* RuIr3Ni2Si3 (space group P3m1): r2SCAN volume per atom 14 Å^3/atom
* LaYSc2O6 (space group P-3m1), +1% biaxial strain in the (10-10) plane: PBE average electron effective mass 0.98 m_0